Computed values

At the DFT-PBEsol level, a neutral vacancy on the selenium sublattice in In₂GaTe₂Se [P3m1] (vs. pure elements, 24 atoms/cell) shows a defect formation energy of 1.40 eV.

According to DFT (LDA), a neutral vacancy on the molybdenum sublattice in MoSiC₂ [P6₃mc] (vs. pure elements, 32 atoms/cell) (remark: doubtful: it includes the strain energy of another functional's geometry) has a defect formation energy of 2.95 eV.

At the DFT-PBEsol level, neutral antisite tin on the germanium sublattice in Si₃GeSn₂ [P3m1] (vs. pure elements, 24 atoms/cell) shows a defect formation energy of 0.08 eV.

At the DFT-PBE level, neutral antisite silicon on the platinum sublattice in BaPtSi [P2₁3] (vs. pure elements, 24 atoms/cell) shows a defect formation energy of 1.99 eV.

At the rSCAN level, the neutral gallium self-interstitial in CuPt-ordered Ga₂PAs (vs. pure elements, 28 atoms/cell) (remark: doubtful: it includes the strain energy of another functional's geometry) shows a defect formation energy of 3.40 eV.

According to PET-OMat-S+D3(BJ) (machine-learned potential), neutral antisite zinc on the tellurium sublattice in Zn₂TeSe [P4̄m2] (vs. pure elements, 32 atoms/cell) has a defect formation energy of 2.75 eV.

At the DFT-PBE level, neutral antisite tungsten on the niobium sublattice in NbWS₄ [P6̄m2] (vs. pure elements, 24 atoms/cell) (remark: doubtful: it includes the strain energy of another functional's geometry) shows a defect formation energy of 0.40 eV.

At the SevenNet-0 (machine-learned potential) level, a neutral vacancy on the gallium sublattice (site 2 of 4) in Ga₂AlN₂P [P3m1] (vs. pure elements, 36 atoms/cell) shows a defect formation energy of 1.89 eV.